Simulation summary

Formula  Case  Method  Remark  Result
SiF₄(a) → SiF₃(a) + F(a) on CoSi₂(110)-Co/Si  -  rev-vdW-DF2  not checked against measurements  ΔEr (each adsorbed species calculated separately) -0.43 eV
the reaction Ir(CH2CHCHCH2)(Cp)* + O* → Ir(CH2CHCHCH)(Cp)* + OH* on Ir(100)  -  RPBE//rev-vdW-DF2  this method puts whole depositions too far uphill  ΔEr (each adsorbed species calculated separately) -3.22 eV
reaction Ru(C6H6)(chd)* → Ru(chd)* + C6H6* on Al/Ru-terminated RuAl(110)  chd: 1,3-cyclohexadiene  rev-vdW-DF2  this method puts whole depositions too far uphill  ΔEr (each adsorbed species calculated separately) -2.16 eV
reaction AlCl* + H* → Al* + HCl* on Al/Cu-terminated η2-CuAl(001) (axes b < c < a)  -  r2SCAN+rVV10//rev-vdW-DF2  this method puts whole depositions too far uphill  ΔEr (each adsorbed species calculated separately) 1.62 eV
hydroxylated TiO₂ (anatase) (001), 4.7 terminal OH/nm^2  reaction O-Ti(NMe2)3* → O-Ti(NMe2)(NMeCH2)* + HNMe2 (hydrogen transfer between ligands; following O-H* + Ti(NMe2)4 → O-Ti(NMe2)3* + HNMe2; the grafted Ti is bonded to one O of the surface), 1.28 nm² supercell  HSE06-D3(BJ)//r2SCAN+rVV10  not checked against measurements; the starting surface has a lower form  energy of reaction to the separated products 2.34 eV; ΔE_rxn (adsorbed products, before desorption) 0.92 eV; energy of desorption of the gaseous product 1.43 eV
the reaction HCHO* → HCO* + H* on Rh(111) precovered with 6.0 Cl per nm²  1.01 nm² cell  optB88-vdW//rev-vdW-DF2  not checked against measurements  ΔEr (each adsorbed species calculated separately) -0.37 eV
Ge(111), with one H on each top Ge atom  etch step (*Ge)Ge(OH)3 + H(g) → *Ge• + GeH(OH)3(g) (H• breaking the last Ge-Ge back bond), 1.25 nm² cell  rev-vdW-DF2//r2SCAN+rVV10  not checked against measurements  energy change of reaction, separated reactants to products after desorption -1.00 eV; energy of the adsorbed product state with respect to the separated reactants -1.31 eV; ΔE_des of the gaseous product 0.30 eV
elementary step AlHI₂* → AlHI* + I* on D0₂₃-type ZrAl₃(110) with Al termination  -  RPBE//rev-vdW-DF2  this method puts whole depositions too far uphill  ΔEr (each adsorbed species calculated separately) 0.02 eV
SiCl₃OH(ads) → SiCl₂OH(ads) + Cl(ads) on tetragonal MoSi₂(110) (Mo/Si termination)  -  rev-vdW-DF2  not checked against measurements  ΔEr (each adsorbed species calculated separately) -0.42 eV
Mo(acac)2* → Mo(acac)* + acac* on Mo(111)  acac: acetylacetonate  rev-vdW-DF2  this method puts whole depositions too far uphill  ΔEr (each adsorbed species calculated separately) -0.21 eV
elementary step CHCHCHCH* + * → CHCHCH* + CH* on Al-terminated Ni₂Al₃(10-11)  -  rev-vdW-DF2  not checked against measurements  ΔEr (each adsorbed species calculated separately) -1.38 eV
the reaction SiH2I2* → SiH2I* + I* on Si-terminated C54-TiSi2(111) precovered with 4.4 CH3CH(CH3)O per nm²  1.36 nm² cell  rev-vdW-DF2  not checked against measurements; the surface itself rearranges; the layer rearranges into a lower form than its reference; an adsorbed state may be short-lived; the layer rearranges into a higher form than its reference, and a lower one may exist; the layer has a lower arrangement that the search missed; the search may have missed a lower arrangement of the layer  ΔEr (each adsorbed species calculated separately) 0.14 eV
Si₄₀C₄₄H₆₀ model of a-SiC:H at 42 at% H  reaction Si-CH3 + HBr → Si-Br + CH4 of one molecule with one Si-CH3 bond, at one 1.89 Å bond picked as typical, with the attacked Si bonded to 3 C and 1 Si, and the leaving C to 3 H and 1 Si at angles of 107°, 107° and 119° to the bond  rev-vdW-DF2 on r2SCAN+rVV10 geometries  the same calculation in r2SCAN+rVV10 missed its lab check on reaction energies; the glass is a bond-switching model  reaction energy ΔE (from the isolated molecule and bare glass, byproduct released as gas, negative if favorable) -1.20 eV
reaction Ni(tmeda)* → Ni(CH3N(CH3)CH2CHN(CH3)CH3)* + H* on Al-terminated NiAl(100)  tmeda: tetramethylethylenediamine  optB88-vdW//rev-vdW-DF2  this method puts whole depositions too far uphill  ΔEr (each adsorbed species calculated separately) -0.49 eV
SiBr₂* dissociation to SiBr* + Br* over Si-terminated HfSi(210) (lattice constants b < c < a)  -  r2SCAN+rVV10//rev-vdW-DF2  not checked against measurements  ΔEr (each adsorbed species calculated separately) -0.25 eV
HBr dissociation (HBr* → Br* + H*) on Mo₃Si(110), Si terminated, at a Br precoverage of 7.4 per nm²  supercell area of 1.35 nm²  rev-vdW-DF2  not checked against measurements  ΔEr (each adsorbed species calculated separately) -0.09 eV
elementary step N₂H₄* → NH₂NH* + H* on the Ru(10-15) surface precovered by 1.2 chd nm⁻²  1.69 nm² cell, chd: 1,3-cyclohexadiene  rev-vdW-DF2  not checked against measurements  ΔEr (each adsorbed species calculated separately) -0.80 eV
Si(100)-(2×1), with one NH2 and one H on each dimer, and every NH2 on the same side of the row  etch step (*Si)2(*SiH)Si(NH2) + HCl(g) → (*Si)2(*SiH)SiCl + NH3(g) (HCl replacing NH2), 1.18 nm² cell  r2SCAN+rVV10  not checked against measurements  ΣE(isolated products) − ΣE(isolated reactants) -0.70 eV; energy change on forming the adsorbed products from the separated reactants -0.96 eV; desorption energy E_des of the volatile product 0.27 eV
*OC(O)CHC(O)O → *OC(O)CC(O)O + *H over Pt(111)  -  RPBE//rev-vdW-DF2  not checked against measurements  ΔEr (each adsorbed species calculated separately) -0.03 eV
CH₃CCH₂(a) → CH₃CCH(a) + H(a) on Ti₅Si₃(0001)-Si/Ti  -  rev-vdW-DF2  not checked against measurements; the program warned about an electronic state  ΔEr (each adsorbed species calculated separately) -1.91 eV
reaction CCHCHCHCHCC* → CHCHCHC* + CHCC* on Al/Cu-terminated θ-CuAl₂(101)  -  RPBE//rev-vdW-DF2  not checked against measurements; the surface itself rearranges  ΔEr (each adsorbed species calculated separately) 0.66 eV
Al₃O₃N in the amorphous state  reaction Al-O + HBr → Al-Br + H-O of one molecule with one Al-O bond, for cleavage of one 1.93 Å bond chosen for its low final-state energy, with attack on Al bound to 5 O and the leaving O bridging 3 Al at 113° and 124° to the cleaved bond  r2SCAN+rVV10  this method missed its lab check on reaction energies; a learned potential made the glass; other bonds change too; the search is unsure in glasses with a metal; the molecule falls apart with no barrier  reaction energy ΔE referenced to the isolated molecule and the bare glass, negative if favorable 0.78 eV
the reaction SiH2Cl2* → SiHCl2* + H* on Si-terminated TaSi2(10-12) precovered with 11.8 Si per nm²  1.53 nm² cell  r2SCAN+rVV10//rev-vdW-DF2  not checked against measurements  ΔEr (each adsorbed species calculated separately) -1.21 eV
hydroxylated (0001) surface of wurtzite ZnO, with bridging OH at 5.6 nm⁻²  etch step *Zn + *OH + HF(g) + HF(g) → *Zn-F + HF(g) + H2O(g) (HF turning OH into H2O, with a second HF as the proton's relay), cell area 1.08 nm²  r2SCAN+rVV10  not checked against measurements; the polar slab has an unscreened field  ΣE(isolated products) − ΣE(isolated reactants) -0.43 eV; energy of reaction for the most favourable site examined, with reactants and products at infinite separation -0.50 eV
hydroxylated tetragonal SrTiO3(001), SrO-ended, with 3.3 OH that bridge two Sr and 3.3 lattice OH per nm²  etch step *Ti + *OH + HF(g) + HF(g) → *Ti-F + HF(g) + H2O(g) (HF turning OH into H2O, with a second HF as the proton's relay, with its F going to Ti), 1.21 nm² cell  ωB97M-V//r2SCAN+rVV10  not checked against measurements; the surface is metastable, as it has a lower form  energy change of reaction, separated reactants to products after desorption -0.31 eV
bare rutile SnO2(110)  reaction Hf(NMe2)4 → Hf(NMe2)3* + NMe2* (dissociative adsorption), 1.29 nm² cell  rev-vdW-DF2//r2SCAN+rVV10  not checked against measurements; other bonds change too; sensitive to the slab's thickness  reaction energy with the separated reactants as the zero of energy, to the product -5.35 eV
the reaction SiIOC(CH3)(CHC(CH3)(O))* → acac* + SiI* on Sc/Si-terminated ScSi(010) (axes c < a < b)  acac: acetylacetonate  RPBE//rev-vdW-DF2  not checked against measurements  ΔEr (each adsorbed species calculated separately) -0.99 eV